Simulation summary

parallel bilayer GaSe at the midpoint of the sliding path from AbbA BccB to AbbA CaaC, 8 GPa pressure applied perpendicular to the layers, first letter is the lowest site, anion sites in capitals by DFT-LDA (remark: not checked against measurements) => relative energy (enthalpy) with respect to AbbA BccB stacking 87.35 meV per unit cell, interlayer gap Δz between the interfacial atomic planes 2.606 angstrom
corundum (alumina), Auᵢ, most stable geometry for each charge state by r²SCAN (remark: a doubtful state; not checked against measurements) => (+/−) defect level above the top of the valence band 4.79 eV, ∂(ε(+1/-1) − E_VBM)/∂P 7 meV/GPa, pressure coefficient of EC − ε(+1/-1) 42 meV/GPa
zinc oxide, (Cu_Zn–V_Zn) defect complex, total spin moment of 4 μB in the +1 charge state and 3 μB in the 0 charge state by DD-r2SCAN (remark: the spin is unsure) => configuration-coordinate difference ΔQ between the q = +1 and q = 0 equilibrium geometries 2.78 amu^½ Å, largest single-atom relaxation between charge states +1 and 0 0.20 angstrom
gallium nitride, Pd_Ga, charge +1, spin 1, about C3v symmetry, nucleus: Ga with 4 N at 1.93 to 1.94 Å, 3.24 Å from the atom with the most spin, mean of 6 alike by HSE (remark: the isotropic part lacks core polarization) => gallium-69 hyperfine parameter along the principal axis of weakest coupling -12.7 MHz, intermediate-magnitude principal value of the ⁶⁹Ga hyperfine tensor -15.5 MHz, principal value of A(⁶⁹Ga) with the greatest magnitude -17.4 MHz
a free-standing (101) film of 6 cation layers cut from tetragonal (P42/nmc) HfO2, indexed on a 3.6 × 3.6 × 5.2 Å cell, with 2 H2O taken up on each face, doped with 2 Al for Hf and 1 O vacancy per 45 Å² cell, dopants in the outermost cation layer at the face with the lower vacuum level before doping by r2SCAN on r2SCAN+rVV10 geometries (remark: not checked against measurements; includes the doped film's leaving its phase) => dissolution energy of α-Al₂O₃ in the host, with monoclinic HfO₂ expelled 0.003 eV per Al
amorphous In-Ga-Zn oxide (In:Ga:Zn = 1:1:2), O atom (neighbours Ga at 1.85 Å (which has 4 O), Zn at 1.92 Å (5 O), In at 2.04 Å (5 O); 3.28 Å from the defect) at an O vacancy (charge 0; the missing O was bonded to 1 In, 1 Ga and 2 Zn; nearest metals Ga at 1.6 Å, In at 1.6 Å, Zn at 2.7 Å, Zn at 2.9 Å and Ga at 3.1 Å), 1 eV broadening, energy scale calibrated to ZnO's measured peak by r2SCAN with a full core hole (remark: not checked against measurements; a learned potential made the glass) => O K-edge XAS peak cross-section (1st of 4 peaks) 0.76 Mb, O K-edge absorption cross section at the 2nd of 4 peaks 0.90 Mb, O K-edge NEXAFS cross section at the 3rd of 4 maxima 0.60 Mb, maximum cross-section of the 4th of 4 peaks in the O K-edge absorption spectrum 0.42 Mb
amorphous indium zinc oxide with an atomic In:Zn ratio of 2:1, O atom (of a hydroxyl; neighbours In at 2.21 Å (which has 6 O), In at 2.23 Å (5 O); H at 0.986 Å; 0.99 Å from the defect) at an O vacancy holding two H (charge +2; as one H on metal and a hydroxyl; the missing O was bonded to 4 In; nearest metals In at 1.9 Å, In at 2.0 Å, In at 2.4 Å, In at 2.6 Å and In at 3.3 Å) by r2SCAN ΔSCF (remark: a learned potential made the glass; includes a lasting rearrangement of the glass; without the cell's charged background, about 0.2 eV higher per unit of positive charge) => O 1s chemical shift in binding energy, referenced to the average of all O sites in the defect-free film 1.26 eV
the reaction cyclo[C(CH2CH3)(O)CHCCCH]* → CH3CH2C(O)CHCCCH* on Ir(100) by harmonic transition-state theory on r2SCAN+rVV10//rev-vdW-DF2 (remark: the same calculation in rev-vdW-DF2 missed its lab check on barriers) => log10 k_fwd (s⁻¹) at 200 °C 2.9, log10 k_fwd (s⁻¹) at 300 °C 4.8, log10 k_fwd (s⁻¹) at 400 °C 6.1, base-10 logarithm of the reverse reaction rate constant in s⁻¹ at 300 °C -1.2
W at an Cu site in a-Cu₅₀Zr₅₀, arithmetic mean over sites by RPBE on r2SCAN geometries (remark: not checked against measurements; a learned potential made the glass; only 1 site gave a value; sites were chosen for an easy hop of the host's atom) => ΔE‡ for the hop into a neighboring Cu vacancy 0.36 eV
dissociation of adsorbed CH₃C(C)NCCHN into adsorbed CH₃C(C)NC and HCN on mixed Al/Co-terminated CoAl(110) precovered with 14.3 aluminum atoms per nm², 0.91 nm² surface supercell by harmonic transition-state theory on r2SCAN+rVV10//rev-vdW-DF2 (remark: the same calculation in rev-vdW-DF2 missed its lab check on clean surfaces' barriers; the barrier may be too high, as the path starts above the reactants' lowest state; the surface itself rearranges; the barrier may be too low, as DFT didn't follow the whole path; the slab's lower magnetic state isn't used) => log10(k_rev/s⁻¹) at 300 °C, per site at unit coverages 6.8
aluminum nitride, Cr_Al, charge -2, spin 5/2, about C3v symmetry, nucleus: Al with 4 N at 1.82 to 1.92 Å, 3.0 Å from the atom with the most spin, mean of 3 alike by r2SCAN on HSE06 geometries => ²⁷Al CQ -6.32 MHz, spin-up minus spin-down electron count in the atom's Voronoi cell 0.026 electrons
rutile GeO₂ (P42/mnm) with H at 1.04% of the O positions and a dopant density of 7.5 × 10²⁰ /cm³, without spin-orbit coupling, periodic arrangement of neutral dopant atoms, undoped bulk r2SCAN cell dimensions by LAK on r2SCAN geometries (remark: not checked against measurements) => band-unfolding weight on the Fermi surface 67 %, relative H weight in the band's Fermi-surface states 0.5 %, Fermi-surface band character from the original atom on the dopant site, before substitution 0.4 %